Task: estimate the transition-state theory on r2SCAN+rVV10 (no better than guessing on published processes) result for the initial uptake of bis(diethylamino)silane with no inhibitor on bare Cu(111) versus methylated amorphous SiO2 (a model of SiOCH), with 2.8 Si-CH3 and 1.4 OH per nm² (precursor at 10 Pa) (remark: this method missed its lab check on sticking probabilities; first steps on ideal surfaces, not a film's selectivity; one patch of a glass that a learned potential made; the slab may have a lower form; this approach missed its lab check on selectivity; uptake on Cu(111) may be too high; uptake on SiOCH may be too high).
Answer: log10 of the uptake rate ratio of Cu(111) to SiOCH at 150 °C 2.1, log10 of the uptake rate ratio of Cu(111) to SiOCH at 250 °C 3.2 and log10 of the uptake rate ratio of Cu(111) to SiOCH at 350 °C 3.9